Task: estimate the vdW-DF3-opt2 result for the (110) surface plane of SnIr2Sc3 (P4/mmm, tetragonal) (8.8 Å film).
Answer: DOS within ~0.2 eV of EF 0.646 states/eV per atom

Q: What does r2SCAN+SOC give for V_Sc× (15-fold site) in Zn7Pd2Sc3 (C2/m, monoclinic) (36-atom cell, from the pure elements) (remark: doubtful: it includes the strain energy of another functional's geometry)?
A: The defect formation energy is 1.64 eV.

Task: estimate the PBEsol result for V_Ge× (site 5 of 5) in Ge13Si (R3, rhombohedral) (42-atom cell, Si-rich) (remark: doubtful).
Answer: defect formation energy 2.43 eV

Q: What does HSE06 give for the (001) surface plane of RhTa (Pmma, orthorhombic) (4.8 Å film)?
A: The calculated E_gap is 0.00 eV.
In the lab, bulk RhTa (phase not stated) shows a band gap of 0 eV (a metal, no gap).

Task: estimate the HSE06 result for S_Se in a sheet of Sn2Te2Se (1 in 7).
Answer: electron work function 4.91 eV

Task: estimate the LDA result for a freestanding sheet of Bi5SbS3Te6 (Cm, monoclinic) (2 layers) (remark: doubtful).
Answer: CBM depth below vacuum 4.78 eV

Task: estimate the HISS result for the (100) surface plane of PdBaO3 (C2/m, monoclinic) (19.5 Å film).
Answer: ionization potential (IP) 5.70 eV

Task: estimate the r2SCAN result for TlCa2NaI6 (Amm2, orthorhombic).
Answer: calculated largest eigenvalue gap in the neighborhood of the Fermi level 3.794 eV and calculated energy of the lowest unoccupied state relative to the highest occupied state 3.794 eV

Q: What does r2SCAN-L give for Ag4Au3 (C2/m, monoclinic)?
A: The DOS within ~0.2 eV of EF is 0.265 states/eV per atom.

Task: estimate the MS-PBEl result for the (110) surface plane of AlOsMoLi (F-43m, cubic) (8.5 Å film).
Answer: electron work function 3.92 eV

Q: What does PBEsol give for AgScFr2Cl6 (Fm-3m, cubic)?
A: The hole effective mass mh* harmonically averaged over directions is 0.851 m₀, the Hill-averaged shear modulus GH is 11.35 GPa, the Hill-averaged Young's modulus is 30.47 GPa, the elastic stiffness constant C11 is 45.31 GPa, the elastic stiffness constant C12 is 25.59 GPa and the elastic stiffness constant C44 is 12.47 GPa.

Q: What does HSE06 give for GeBi2Te4 (Cm, monoclinic)?
A: The calculated E_gap is 0.60 eV.
Experiment gives GeBi2Te4 (trigonal, R-3m) a band gap of 0.19 eV.

Q: What does CHGNet 0.3.0+D3(BJ) (machine-learned potential) give for a freestanding sheet of SnO2 (P-3m1, trigonal) (1 layer)?
A: The cleavage energy Ecl is 0.37 J/m².

Task: estimate the HSEsol result for the (10-11) surface plane of InZn2Sb2 (P-3m1, trigonal) (13.4 Å film) (remark: doubtful: it includes the strain energy of another functional's geometry).
Answer: surface energy σ 0.38 J/m²

Task: estimate the optPBE-vdW result for the (11-20) surface plane of CuNiSrSi (R3m, rhombohedral) (10.1 Å film) (remark: doubtful: it includes the strain energy of another functional's geometry).
Answer: surface energy σ 1.15 J/m²

Q: What does PBEsol+SOC give for VRb2F2Br4 (I4/mmm, tetragonal)?
A: The maximum local spin moment is 0.958 Bohr magnetons and the maximum absolute local orbital moment is 0.049 Bohr magnetons.

Task: estimate the PBEsol result for F_i× in SnIn2MnO6 (R-3, rhombohedral) (30-atom cell) (remark: not the ground state).
Answer: DOS within ~0.4 eV of EF 0.130 states/eV per atom, DOS spin polarization near EF 91.15 %, total spin magnetic moment of the cell 13.92 Bohr magnetons and maximum local spin moment 4.186 Bohr magnetons

Task: estimate the PBEsol result for Ti3Ni (Cmcm).
Answer: DOS within ~0.2 eV of EF 1.065 states/eV per atom

Q: What does r2SCAN+SOC give for the (100) surface plane of CuPd2Sc (I4/mmm, tetragonal) (6.0 Å film)?
A: The surface energy σ is 1.71 J/m².

Task: estimate the r2SCAN+D3(BJ)-ATM result for GaY6Te5 (C2/m, monoclinic).
Answer: ΔHf -1.52 eV/atom

Task: estimate the r2SCAN result for Pb_Sn (5-fold site) in Sn3Rh4Sr2Sb (C222, orthorhombic) (1 in 9).
Answer: a 6.483 Å, b lattice parameter 6.489 Å, cell parameter along the c axis 10.62 Å, avg. dopant–NN distance (5 neighbors) 2.714 Å and relative variation of the volume per atom 0.608 %

Q: What does r2SCAN give for the (110) surface of MgYPd2 (P4/mmm) (7.1 Å film)?
A: The electron work function is 3.61 eV.

Task: estimate the r2SCAN result for the (110) surface plane of Al3Zn (P4/mmm, tetragonal) (8.0 Å film).
Answer: surface energy σ 1.06 J/m²

Q: What does r2SCAN give for PdTi2N (P6_3/mmc, hexagonal)?
A: The DOS within ~0.2 eV of EF is 0.755 states/eV per atom.

Task: estimate the TASK result for a sheet of AsSBr (P21/m) (3 layers).
Answer: CBM depth below vacuum 4.40 eV

Task: estimate the PBEsol result for V_Ta× (site 3 of 3) in Mo6Ta5Zr (C2/m, monoclinic) (24-atom cell, from the pure elements) (remark: doubtful: it relaxed to a cell whose proportions differ from the given one's by over 8%).
Answer: defect formation energy 4.87 eV

Task: estimate the PET-OMat-S+D3(BJ) (machine-learned potential) result for the (001) surface plane of PtSrH4 (Immm, orthorhombic) (10.5 Å film).
Answer: surface energy σ 0.45 J/m²

Task: estimate the HISS+SOC result for stannite-type HgCu2SiTe4.
Answer: calculated largest eigenvalue gap in the neighborhood of the Fermi level 0.877 eV and calculated energy of the lowest unoccupied state relative to the highest occupied state 0.877 eV

Task: estimate the HSE06 result for Ta2SbO7F (Cmmm, orthorhombic).
Answer: atomic volume 11.9 Å³ per atom

Task: estimate the MACE-MPA-0+D3(BJ) (machine-learned potential) result for PbInGaO4 (Imma).
Answer: Hill-averaged shear modulus GH 29.75 GPa, Hill-averaged Young's modulus 81.86 GPa, highest Gamma-point phonon wavenumber of the calculated cell 584.7 cm-1, VRH Poisson's ratio 0.376, speed of sound (longitudinal, polycrystalline) 4.392 km/s and polycrystalline shear wave velocity 1.960 km/s

Task: estimate the r2SCAN result for a neutral Mg-on-Ga antisite in Mg3Y3PdGa2 (P31m) (27-atom cell).
Answer: DOS within ~0.4 eV of EF 0.686 states/eV per atom

Task: estimate the PET-OMat-S (machine-learned potential) result for Rh25Zr2 (Immm, orthorhombic) (close pair).
Answer: E_int of the pair (< 0 for attraction) 0.288 eV